{"formula": "Cu4S3O", "sg": "I-42m", "case": "at 5 GPa", "xc": "r²SCAN", "unit cell dimension a [Å]": 4.522, "unit-cell edge length c [Å]": 11.70, "calculated density [g/cm^3]": 5.087, "mean NN distance [Å]": 2.074, "minimum first-shell distance around Cu [Å]": 1.987, "distance from copper to the furthest atom in its first coordination sphere [Å]": 2.273}
{"formula": "GaAs", "sg": "P42/mnm", "case": "+1.2% biaxial strain in the (001) plane", "xc": "SCAN+rVV10", "computed band gap [eV]": 0.68, "lab value": "unstrained GaAs (sphalerite, F-43m): band gap = 1.43 eV (at Γ)"}